DFT results

With r²SCAN+rVV10, we obtain for C17H16O4 (P1) a distance to the next valence band of 0.35 eV.

Calculations on MgCuNdSe3 (P21/m) with DFT-r2SCAN yield a distance to the next valence band of 0.17 eV.